{"formula": "GaCr2VO6", "sg": "R3", "xc": "hybrid DFT (HSE06)", "calculated E_g^dir [eV]": 3.11}